Calculated properties

formula; space group; case; experiment; theory; remark; result
TiBiFe2O6; R3; +2.4% uniaxial strain along [1-100]; -; PET-OMat-S (machine-learned potential); not the ground state; "strain-induced change in total energy 3.059 meV/atom; applied uniaxial stress (σ > 0 for tension) 3.424 GPa"
cubic In3BP4; P-43m, #215; at 1 GPa; -; PBE; -; cell volume per atom 21.6 Å^3/atom
orthorhombic BN; Fmm2, #42; -1.2% uniaxial strain along [100]; -; LDA; -; lowest optical phonon frequency at Γ (imaginary shown as negative) 752.6 cm-1
AgReO4; I41/a; -; formation enthalpy = -736.38 kJ/mol, or -1.272 eV/atom; PBEsol; -; enthalpy of formation -1.34 eV atom⁻¹
monoclinic CoNi2Cu; P2/m, #10; -; -; LAK; doubtful: it includes the strain energy of another functional's geometry; enthalpy of formation 0.12 eV atom⁻¹
monoclinic Cd3ZnSe4; Pm, #6; at 2 GPa; -; Stillinger-Weber (force field); -; cell volume per atom 25.5 Å^3/atom
orthorhombic PbSe; Cmcm, #63; -; PbSe (cubic, Fm-3m): formation enthalpy = -100 kJ/mol (298 K); rev-vdW-DF2; -; enthalpy of formation -0.53 eV atom⁻¹
tetragonal SnSi4Ge5; I-4, #82; -1.6% uniaxial strain along [001]; -; r2SCAN; -; average lateral strain 0.443 %
orthorhombic NiGe; -; +1.12% shear strain between [100] and [010]; -; PBE; -; D(E) averaged from about 0.2 eV below to about 0.2 eV above EF 0.277 states/eV per atom
LaYAl2O6; I-42m; -1.6% uniaxial strain along [100]; -; PBEsol; -; cell volume per atom 10.4 Å^3/atom
rhombohedral HfSTe; R3m, #160; -; -; LDA; -; "D(E) averaged from about 0.2 eV below to about 0.2 eV above EF 0.389 states/eV per atom; mean Fermi speed 2.095 10⁵ m/s"
rhombohedral CdCl2; R-3m, #166; -; -; PBE+D3(BJ); -; "single-crystal elastic constant C33 22.78 GPa; single-crystal elastic constant C44 6.19 GPa; isotropic Poisson ratio (VRH) 0.297"